First-principles data

* MgGeN2 [I-42d]: r²SCAN conduction-band effective mass 0.25 m_0
* CdZn3Se2Te2 [P3m1]: r²SCAN E$_{f}$ -0.63 eV/atom